Calculated properties

r²SCAN predicts that the (121) surface of W4Mo (I4/m) has a surface energy of 3.42 J/m2.
r²SCAN+rVV10 gives a (0 1 0) slab of Mg2ZnAs2 (No. 73) a surface energy of 1.08 J/m2.
r²SCAN predicts that a (1 0 1) slab of CoB (No. 63) (nonmagnetic calculation) has a surface energy of 2.37 J/m2.
r²SCAN predicts that a (11-20) slab of CdAlSbSe (No. 160) has a surface energy of 0.47 J/m2.